Simulation summary

Zn and Ti co-doped wurtzite AlN (16.7% and 16.7% of cation sites, respectively), (0001) film at +3% biaxial strain, one quasi-random Al32Zn8Ti8N48 cell by PBEsol (remark: the same calculation in r2SCAN+rVV10 missed its lab check) → high-frequency dielectric constant perpendicular to the c axis 5.88, electronic dielectric constant along [0001] 6.32
Zn and Si co-doped wurtzite AlN (16.7% and 16.7% of cation sites, respectively), (0001) film at 0% biaxial strain, one quasi-random Al32Zn8Si8N48 cell by r²SCAN+rVV10 (remark: this method missed its lab check) → high-frequency dielectric constant perpendicular to the c axis 4.47, electronic dielectric constant along [0001] 4.66
B and La co-doped wurtzite AlN (12.5% and 12.5% of cation sites, respectively), stress-free, one quasi-random Al36B6La6N48 cell by LDA (remark: the same calculation in r2SCAN+rVV10 missed its lab check) → high-frequency dielectric constant perpendicular to the c axis 5.48, electronic dielectric constant along [0001] 5.60
scandium-doped wurtzite AlN (50% of cation sites), (0001) film at -3% biaxial strain, one quasi-random Al24Sc24N48 cell by r²SCAN (remark: the same calculation in r2SCAN+rVV10 missed its lab check) → high-frequency dielectric constant perpendicular to the c axis 5.25, electronic dielectric constant along [0001] 5.49
Zn and Hf co-doped wurtzite GaN (25% and 25% of cation sites, respectively), stress-free, one quasi-random Ga24Zn12Hf12N48 cell by LDA (remark: the same calculation in r2SCAN+rVV10 missed its lab check) → high-frequency dielectric constant perpendicular to the c axis 6.64, electronic dielectric constant along [0001] 6.85
yttrium-doped wurtzite AlN (33.3% of cation sites), stress-free, one quasi-random Al32Y16N48 cell by r²SCAN (remark: the same calculation in r2SCAN+rVV10 missed its lab check) → high-frequency dielectric constant perpendicular to the c axis 5.15, electronic dielectric constant along [0001] 5.22
wurtzite AlN with Gd on 16.7% of the cation sites, (0001) film at +2% biaxial strain, one quasi-random Al40Gd8N48 cell by r²SCAN (remark: the same calculation in r2SCAN+rVV10 missed its lab check) → high-frequency dielectric constant perpendicular to the c axis 4.86, electronic dielectric constant along [0001] 4.96
wurtzite AlN with Mg on 33.3% of the cation sites and Ta on 16.7% of the cation sites, stress-free, one quasi-random Al24Mg16Ta8N48 cell by r²SCAN+rVV10 (remark: this method missed its lab check) → high-frequency dielectric constant perpendicular to the c axis 4.95, electronic dielectric constant along [0001] 5.39